Simulation summary

We ran r²SCAN on BaRu6O12 (P4/n, tetragonal) (600 K) and found that its median group velocity vg of the heat carriers in the direction of maximum thermal conductivity is 1.9 km s⁻¹ and its median τ of heat-carrying phonons along the κ_max direction is 3.0 ps.
When Ag4RhF7 (F-43m) is calculated with r²SCAN, the mean optical dielectric constant is 3.47.
We ran r²SCAN on β-MgSO4 (300 K) and found that its wavenumber below which modes carry 50% of the heat in a polycrystal with 100 nm grains is 86 cm-1 and its wavenumber below which modes carry 90% of the heat in a polycrystal with 100 nm grains is 213 cm-1.
When NaSi2O4(OH)·H2O (Fdd2) is calculated with r²SCAN, the maximum e33 over all directions is 0.23 C m⁻², the maximum d33 over all directions is 2.9 pC/N, the max. shear d coefficient is 2.9 pC/N, the absolute value of the hydrostatic piezoelectric modulus dh is 3.3 pC/N, the largest longitudinal piezoelectric voltage constant is 68.1 mV m/N and the largest squared electromechanical coupling coefficient for thickness vibration is 1.5 %.
We ran r²SCAN on Gadox (Gd2O2S) (300 K) and found that its median MFP of heat-carrying phonons is 67 nm, its median vg of heat-carrying phonons is 2.7 km s⁻¹ and its median lifetime of the phonons responsible for heat conduction is 25 ps.
When Ba2Ca2Sb2O (I4/mmm, tetragonal) is calculated with r2SCAN+rVV10, the centroid of the Ba-projected phonon DOS is 85 cm-1, the centroid of the Ca-projected phonon DOS is 179 cm-1, the centroid of the Sb-projected phonon DOS is 99 cm-1 and the centroid of the O-projected phonon DOS is 265 cm-1.
When Pt2CrSe6 (C2/m, monoclinic) (300 K) is calculated with r2SCAN+rVV10, the wavenumber below which modes carry 50% of the heat in a polycrystal with 100 nm grains is 59 cm-1 and the wavenumber below which modes carry 90% of the heat in a polycrystal with 100 nm grains is 104 cm-1.
When HgGa4As4Se (R3m, rhombohedral) is calculated with r2SCAN and r2SCAN+rVV10, the static relative permittivity is 15.5.
When L21 Cu2HfAl is calculated with r²SCAN, the (1/ρ)(dρ/dT) at room temperature is 0.35 % per K, the ρ(77 K) is 2.4 uOhm cm, the electrical resistivity ρ at room temperature of a 8 nm wire oriented along the most favourable of the three axes is 22 uOhm cm, the current-weighted electron mean free path at room temperature is 9.3 nm, the Drude scattering time τ at room temperature is 11 fs and the κe (Wiedemann–Franz, 300 K) is 57 W/mK.
We ran r²SCAN on Ba2TiOF6 (Cc) (remark: signs depend on the cell's orientation) and found that its electronic part of the linear electro-optic coefficient r33 is 2.47 pm/V, its electronic part of the linear electro-optic coefficient r11 is -1.36 pm/V, its electronic part of the linear electro-optic coefficient r31 is -1.12 pm/V, its electronic part of the linear electro-optic coefficient r51 is 0.87 pm/V, its electronic part of the linear electro-optic coefficient r53 is -1.03 pm/V and its electronic part of the linear electro-optic coefficient r13 is 0.94 pm/V.
When La2CrSbO7 (Imma, orthorhombic) (600 K) is calculated with r2SCAN+U, the a-axis lattice thermal conductivity is 2.0 W/mK, the lattice thermal conductivity along the b axis is 2.5 W/mK and the lattice part of the thermal conductivity along c is 2.3 W/mK.
We ran r2SCAN + SOC on mobile electrons in As2SeS2 (P21/c, monoclinic) and found that its Seebeck coefficient (1e+18 cm⁻³ doping, 900 K) is -590 uV/K, its Seebeck coefficient (1e+19 cm⁻³ doping, 900 K) is -395 uV/K, its Seebeck coefficient (1e+20 cm⁻³ doping, 900 K) is -204 uV/K and its Seebeck coefficient (1e+21 cm⁻³ doping, 900 K) is -65 uV/K.